Computed values

Task: estimate the PET-OMat-S (machine-learned potential) result for ordered Ta0.4Nb0.6 [I4/mmm].
Answer: bulk modulus 175 GPa

Task: estimate the r2SCAN+D3(BJ) result for ZrGe2S3Se3 [Cm].
Answer: calculated band gap 0.00 eV

Task: estimate the PBEsol result for TaLaSrBaO6 [Cm].
Answer: energy of formation -3.20 eV/atom

Q: What does HSE12s give for K3NbO2SeS [Cm]?
A: The calculated band gap is 3.96 eV.

Q: What does r²SCAN give for Co2Ru2TiHfSc2 [P4mm] (+3.38% shear strain between [001] and [110])?
A: The mean distance to the nearest neighbour is 2.653 Å, the shortest distance from Ti to its first shell of neighbours is 2.590 Å and the longest distance from Ti to its first shell of neighbours is 2.694 Å.

Task: estimate the r²SCAN result for Zn6STe5 [P3m1] (+3% biaxial strain in the (10-10) plane).
Answer: calculated band gap 0.74 eV

Task: estimate the rev-vdW-DF2 result for InSb4Te7 [P-3m1] (+0.8% biaxial strain in the (0001) plane).
Answer: volume 32.4 Å³/atom

Task: estimate the r²SCAN result for C8H7PO2 [P2_1] (remark: doubtful).
Answer: hole mass (harmonic mean over directions) 9.214 m_e